Task: estimate the vdW-DF2 result for Mg2PbGeP2As2 (C2, No. 5).
Answer: volume 27.9 Å³/atom

Q: What does rVV10 give for NbPtMo2S8 (P-6m2, No. 187)?
A: The density of states within about 0.4 eV of the Fermi level is 0.433 states/eV per atom, the shear modulus (Hill average) is 24.75 GPa, the Young's modulus (Hill average) is 64.03 GPa, the elastic constant C11 is 157.4 GPa, the elastic constant C12 is 58.38 GPa and the elastic constant C13 is 15.68 GPa.

Q: What does HISS+SOC give for Hf2CoPdGe2 (P3m1, No. 156)?
A: The volume is 16.1 Å³/atom.

Q: What does Hartree-Fock give for K4Na4SOSe2 (I4mm, No. 107) (remark: doubtful: the cell and its end members may not have kept one structure)?
A: The energy of mixing from K2Na2SSe and K2Na2OSe in the P4mm structure is -9.350 meV/atom.